Computed values

| formula | case | functional | remark | Cl 2p3/2 core-level shift with respect to Hf-bound Cl in gaseous HfCl4 [eV] |
|---|---|---|---|---|
| bare Si(111), with adatoms and rest atoms (2×2) | Cl atom (in Cl3Hf; bonded to Hf; one of 3 alike) of reacted HfCl4 (split into Cl3Hf (on Si) and Cl (on Si)), areal coverage of 0.65 per square nanometer | HSE06 ΔSCF on r2SCAN+rVV10 geometries | not checked against measurements; the real surface's full reconstruction is left out; other products may be lower | -2.83 |